| Formula | Case | Functional | Shortest Zr–O bond length [Å] | d_max(Zr–O) [Å] | Zr–N bond length to the adsorbate [Å] |
|---|---|---|---|---|---|
| pristine monoclinic ZrO₂(1̄11) | surface Zr atom (bonded to 6 O, and to N of the adsorbate; 1.4 Å below the adsorbate-free surface's top heavy atom; one of 2 alike) beside intact adsorbed benzotriazole, 0.75 nm⁻² coverage | r²SCAN+rVV10 | 2.05 | 2.21 | 2.48 |